First-principles data

At the r2SCAN+rVV10 level, Mn7Cl8 in #160 shows a crystallographic density Dx of 3.29 g/cm³, an energy relative to the most stable decomposition products of 292 meV atom⁻¹ and a cohesion energy of 3.36 eV atom⁻¹.
At the DFT-r2SCAN level, LuFeCo in #63 shows a crystallographic density Dx of 10.48 g/cm³, an energy relative to the most stable decomposition products of 13 meV atom⁻¹, a cohesion energy of 4.75 eV atom⁻¹ and a total DOS at the Fermi energy of 0.47 per eV per atom.
At the DFT-r2SCAN level, NaRuO3 in #62 shows a crystallographic density Dx of 5.38 g/cm³ and a cohesion energy of 4.56 eV atom⁻¹.
According to DFT-r2SCAN, Mn3SnH in Pm-3m has a crystallographic density Dx of 7.28 g/cm³, an energy relative to the most stable decomposition products of -46 meV atom⁻¹, a cohesion energy of 3.16 eV atom⁻¹ and a total DOS at the Fermi energy of 0.30 per eV per atom.
At the DFT-PBE level, Ba2AsBr in R-3m shows a crystallographic density Dx of 4.52 g/cm³, an energy relative to the most stable decomposition products of -56 meV atom⁻¹ and a cohesion energy of 3.67 eV atom⁻¹.
According to DFT-r2SCAN, Mg5Ni2O8 in #71 has a crystallographic density Dx of 4.24 g/cm³ and a cohesion energy of 5.07 eV atom⁻¹.
At the r2SCAN+U level, Mn2VO5 in #15 shows a crystallographic density Dx of 4.06 g/cm³ and an energy relative to the most stable decomposition products of 35 meV atom⁻¹.
At the DFT-r2SCAN level, Tl2CuNiCl6 in #65 shows a crystallographic density Dx of 5.40 g/cm³, an energy relative to the most stable decomposition products of 39 meV atom⁻¹ and a cohesion energy of 3.05 eV atom⁻¹.